Simulation summary

| formula | system | theory | remark | result |
|---|---|---|---|---|
| tetragonal (P42/nmc) ZrO2 with Gd on 6.25% of the cation sites, Ge on 3.12% of the cation sites and compensating vacancies on 1.56% of the O sites | stress-free, one quasi-random Zr29Gd2GeO63 cell | r²SCAN+rVV10 | not checked against measurements | one third of the trace of the optical dielectric tensor 5.01 |
| (benzene)(1,3-cyclohexadiene)ruthenium adsorbed on Si(100)-(2×1), with one OH and one H on each dimer, and every OH on the same side of the row | coverage 0.85 per nm², intact | rev-vdW-DF2//r²SCAN+rVV10 | not checked against measurements | E_slab+ads − E_slab − E_ads,free -0.70 eV |
| polar orthorhombic HfO2 (space group 29) with a cation-site Sn fraction of 12.5% | stress-free, one quasi-random Hf28Sn4O64 cell | r²SCAN+rVV10 | not checked against measurements | one third of the trace of the optical dielectric tensor 4.71 |
| gaseous Re(O)Me⁺ | quartet, cation of: methyloxorhenium | ωB97X-D3(BJ) | a ground state's spin is unsure | interatomic distance d(Re-O) 1.651 angstrom; interatomic distance d(Re-C) 2.023 angstrom; ∠C–Re–O 121 deg |
| SiO2 on biaxially strained Si0.75Ge0.25(001) (in-plane lattice constant of Si) | Si dangling bond (backed by two Si and one Ge, a centre of the Pb family) near the interface, 0.9 Å into the Si0.75Ge0.25 from interface 1, total charge 0, reaction: Si• + HF → Si-F + H | DFT-r2SCAN | one path at one site in one model; the released atom ends up bonded, not free; only H's modes are counted, with one too many at the saddle; not checked against measurements | ΔZPE of the forward barrier for H -0.181 eV; ZPE correction to the forward barrier (D) -0.128 eV; ZPVE correction to the reverse reaction barrier with H -0.114 eV; ZPVE correction to the reverse reaction barrier with D -0.081 eV; ΔZPE of reaction for H -0.066 eV; ZPE correction to the reaction energy (D) -0.047 eV |
| the reaction SiHF3* → SiF3* + H* on Si-terminated Mo3Si(110) | - | harmonic transition-state theory on r²SCAN+rVV10//rev-vdW-DF2 | the same calculation in rev-vdW-DF2 missed its lab check on barriers | log10 k_f(200 °C) in s⁻¹ 12.3; log10 k_f(300 °C) in s⁻¹ 12.6; log10 k_f(400 °C) in s⁻¹ 12.8; log10 of the reverse rate constant in s⁻¹ at 300 °C, per site at unit coverages 13.1; log10 of the reaction probability per incident gas molecule at 300 °C 0.0 |
| rupture of the Ga–N bond of Ga(OH)2(H2O)-NHGa(OH)2(H2O) (a molecular model of GaN) on attack by acetic acid in water | 3 further explicit waters, etchant at 1 mol/L, a path on which the metal first binds the new group | ωB97M-V/SMD//B3LYP-D4 | this method missed its lab check; includes the metal's uptake of water; the metal may hold too few waters; forms with a further bridge, which can be much lower, were left out | reactant-complex free energy at 25 °C, referenced to the free reactants -4.6 kJ/mol; Gibbs energy of activation for TS1 measured from the separated reactants (Ga-O formation and H transfer, 25 °C) 9.0 kJ/mol; ΔG(separated reactants → intermediate) at 25 °C, with the bond still intact and a new ligand other than water on the metal -14.5 kJ/mol; G_rel(TS2) at 25 °C (Ga–N bond rupture, isolated reactants = 0) 33.5 kJ/mol; product-complex free energy at 25 °C, referenced to the free reactants -29.9 kJ/mol |
| amorphous In-Ga oxide (In:Ga = 1:1) | In atom (bonded to 6 O at 2.07 to 2.30 Å), defect-free, quenched sample 2 | LAK on r²SCAN geometries | such values missed their lab check, which had only other elements; a learned potential made the glass | ¹¹⁵In quadrupole coupling C_Q (eQV_zz/h) -266 MHz |
| gaseous Pt(CH3)Cl(CO)2 | - | ωB97X-D3(BJ) | - | μ 3.94 D |
| 4H-SiC (P63mc) with P on 2.78% of the Si sites (1.3×10²¹ cm⁻³) | periodic array of neutral dopants, site beside 4 C (quasi-cubic), at the undoped r2SCAN lattice, site symmetry 3m, no spin-orbit coupling | LAK on r²SCAN geometries | not checked against measurements; another form is close in energy, and other methods may prefer it; the Fermi level is uncertain | E_F − E_C 0.359 eV |
| reaction of the HF2⁻ ion with Ge(GeH3)2(SiH3)-H (a cluster model of SiGe) in water that breaks the Ge-H bond | 3 further explicit waters, etchant at 1 mol/L, direct path with no adduct | ωB97M-V/SMD//B3LYP-D4 | this method missed its lab check; ωB97M-V's barriers for Ge and SiGe are far above those from measured etch rates | gas-phase electronic contribution to ΔG‡ at 25 °C 35.4 kJ/mol; solvation part of ΔG_act (continuum model, T = 25 °C) 45.1 kJ/mol; ZPE contribution to ΔG‡ at 25 °C -0.4 kJ/mol; thermal contribution to the activation enthalpy (excluding zero-point energy) at 25 °C 2.3 kJ/mol; entropic contribution (−TΔS‡) to the Gibbs free energy of activation at 25 °C 51.9 kJ/mol |
| SiH2I2 on θ-TaN(0001), clean Ta-terminated slab | coverage 1.12 per nm², reacted: split into SiH2 (on Ta) and 2 × I (on Ta), 2 I-Si bonds opened | vdW-DF2 | the same calculation in r2SCAN+rVV10 missed its lab check; the surface is metastable, as it has a lower form | reactive adsorption energy E_ads vs. gas-phase adsorbate (more negative = stronger binding) -5.12 eV |
| Ba-substituted polar orthorhombic HfO2 with Ba on 3.12% of cation sites and 1.56% of the O sites vacant to compensate it | clamped to the polar phase's (001) plane at +2% biaxial strain, in its own lowest orientation, one quasi-random Hf31BaO63 cell | HSE06 on r²SCAN+rVV10 geometries | not checked against measurements | calculated E_gap (counting any defect levels) 5.6 eV |
| YF3(010) | reaction Y* + F* + SiCl4(g) → YCl* + SiFCl3(g) at a top Y atom (originally bonded to 8 F), 1.66 nm² cell | RPBE//r²SCAN+rVV10 | not checked against measurements | ΔE of ligand uptake -0.16 eV |
| SiO2(101) (α-cristobalite, 4.9 single silanols/nm²) | band of the O-H stretch of hydrogen-bonded OH bonded to Si (the higher in wavenumber of 2 such; one mode per cell) at the reacting site after the step O-H* + SiMe2(NMe2)2 → O-SiMe2(NMe2)* + HNMe2, 1.6 nm² cell | rev-vdW-DF2 | not checked against measurements; the product may have lower forms | infrared intensity per cell for polarization perpendicular to the surface 0.3 km/mol |
| a free-standing (110) film of 8 cation layers cut from cubic (fluorite, Fm-3m) CeO2 | with 4 HF taken up on each face per 42 Å² cell | r²SCAN+rVV10 | the same calculation in HSE06 missed its lab check; sensitive to the arrangement of H; the k-mesh can miss a band edge | E_vac − E_VBM(bulk) averaged over both surfaces 7.67 eV |